| compound | system | method | remark | result |
|---|---|---|---|---|
| formation of Zr(N(CH3)2)Cl3 and SiH3Cl from ZrCl4 and SiH3N(CH3)2 by gas-phase ligand exchange | - | PW6B95-D3(BJ)//ωB97X-D3(BJ) | not checked against measurements | Δ‡H at 298 K (singlet PES, referenced to separated reactants) 19.4 kJ/mol |
| gas-phase reaction Ca(NMe2)2 → CaH(NMe2) + MeN=CH2 | - | ωB97M-V//PBE0-D3(BJ) | not checked against measurements; the saddle lies below the separated products | ΔH‡ (298 K), one step 88.5 kJ/mol; single-step Gibbs free energy barrier at 298 K and 1 bar 86 kJ/mol; single-step Gibbs free energy barrier at 500 K and 1 bar 85 kJ/mol; single-step Gibbs free energy barrier at 700 K and 1 bar 83 kJ/mol |
| the gas-phase ligand exchange WCl5 + SiH2I2 → WCl4I + SiH2ClI | - | PBE0-D3(BJ)//ωB97X-D3(BJ) | not checked against measurements; strong spin-orbit coupling is left out | enthalpy of the doublet transition state relative to the separated reactants at 298 K 39.7 kJ/mol |
| gas-phase reaction Si(CH3)2(N(CH3)2)2 + Si(CH3)(OSiH3)3 → Si(CH3)3(N(CH3)2) + Si(OSiH3)3(N(CH3)2) | second reactant: a molecular model of a methyl; surface modeled: a low-k organosilicate | r²SCAN-D4//ωB97X-D3(BJ) | not checked against measurements | Δ‡H at 298 K (singlet PES, referenced to separated reactants) 228.3 kJ/mol |